Calculated properties

bare Mo(110), reaction C8H17S* + H2 → OctSH + H* at a full inhibitor layer of 1-octanethiol (bound by OctSH → C8H17S* + ½ H2; 5.9 per nm²), 1.54 nm² cell, gas at 10 Pa by transition-state theory on rev-vdW-DF2//r2SCAN+rVV10 (remark: r2SCAN+rVV10 missed its lab check on layers' densities and losses; a higher saddle may lie on the way) → log10 of the backward rate constant (s⁻¹) at 250 °C 9.2, log10 of the reactive sticking coefficient at 250 °C -20.1
a-HfO2 with 6.7 F/nm², reaction [C4H9S]* + MoO2Cl2 → Cl* + [C4H9S]MoO2Cl at a full inhibitor layer of butanethiol (bound by BuSH + F* → C4H9S* + HF; 4.2 per nm²), less one molecule per cell,, 1.19 nm² cell, gas at 10 Pa by transition-state theory on optB88-vdW//r2SCAN+rVV10 (remark: not checked against measurements; from a constrained structure, not a true saddle; one patch of a glass that a learned potential made; other bonds change too; the slab has a lower form; the true top may be higher; with estimated vibrations) → log10 of the backward rate constant (s⁻¹) at 400 °C 9.4
bare Cu(111), reaction [C4H9N]H* + RuO4 → [C4H9N]ORuO2(OH)* at a full inhibitor layer of butylamine (bound by BuNH2 → C4H10N* + ½ H2; 6.1 per nm²), 1.48 nm² cell, gas at 10 Pa by transition-state theory on rev-vdW-DF2//r2SCAN+rVV10 (remark: not checked against measurements; an unconfirmed saddle; with estimated vibrations) → log10 of the backward rate constant (s⁻¹) at 250 °C -0.7
bare tungsten(110), reaction MoOF4 → MoF4* + O* at a full inhibitor layer of bis(dimethylamino)dimethylsilane (bound by SiMe2(NMe2)2 → SiC4H12N* + C2H6N*; 1.3 per nm²), 1.48 nm² cell, gas at 10 Pa by transition-state theory on optB88-vdW//r2SCAN+rVV10 (remark: not checked against measurements; from a constrained structure, not a true saddle; the top may be a constrained point on the way into the layer; with estimated vibrations) → log10 of the backward rate constant (s⁻¹) at 400 °C 2.2
non-crystalline Si3N4 with 4.3 surface NH2 and 4.3 surface NH per square nanometer, reaction N-H* + HfCl4 → N-HfCl3* + HCl at a full inhibitor layer of (3-aminopropyl)triethoxysilane (bound by APTES → SiC9H22NO3* + H*; 1.7 per nm²), 1.16 nm² cell, gas at 10 Pa by transition-state theory on optB88-vdW//r2SCAN+rVV10 (remark: not checked against measurements; its edge-sharing tetrahedra may be unusually reactive; one patch of a glass that a learned potential made; other bonds change too; the reference layer relaxed to a lower form; the slab has a lower form; with estimated vibrations) → log10 of the backward rate constant (s⁻¹) at 250 °C 9.2, Ea,des of the gaseous product at 250 °C (Arrhenius) 0.80 eV, log10 of the rate coefficient for desorption of the gaseous product in s⁻¹ at 250 °C 8.0
a-SiO2 with a surface OH coverage of 4.1 per nm², reaction [C8H17O3P]H* + Hf(NMe2)4 → [C8H17O3P]Hf(NMe2)3* + HNMe2 (Hf(NMe2)4 = tetrakis(dimethylamido)hafnium) at a full inhibitor layer of octylphosphonic acid (bound by OctPO3H2 + OH* → PC8H18O3* + H2O; 4.1 per nm²), 1.45 nm² cell, gas at 10 Pa by transition-state theory on r2SCAN+rVV10 (remark: not checked against measurements; a product has no bond to the surface, and might desorb; one patch of a glass that a learned potential made; the slab has a lower form; with estimated vibrations) → log10 of the backward rate constant (s⁻¹) at 250 °C 11.5
bare platinum(111), reaction C2H3O2* + H2 → AcOH + H* at a full inhibitor layer of acetic acid (bound by AcOH → C2H3O2* + ½ H2; 7.2 per nm²), 1.67 nm² cell, gas at 10 Pa by transition-state theory on rev-vdW-DF2//r2SCAN+rVV10 (remark: r2SCAN+rVV10 missed its lab check on layers' densities and losses) → log10 of the backward rate constant (s⁻¹) at 250 °C 5.4, log10 of the reactive sticking coefficient at 250 °C -4.7
native oxide of Co metal (wurtzite CoO(0001) model, 5.7 bridging OH groups per nm²), reaction MoCl5 → MoCl4* + Cl* at a full inhibitor layer of butylphosphonic acid (bound by BuPO3H2 → PC4H10O3* + H*; 2.8 per nm²), less one molecule per cell,, 1.40 nm² cell, gas at 10 Pa by transition-state theory on rev-vdW-DF2//r2SCAN+rVV10 (remark: not checked against measurements; a surface atom is drawn up, over an unknown barrier; from a constrained structure, not a true saddle; in the adsorbed product the ligand only bridges to the surface; its electronic state is in doubt; this method nearly closes the oxide's gap; with estimated vibrations) → log10 of the backward rate constant (s⁻¹) at 400 °C 8.5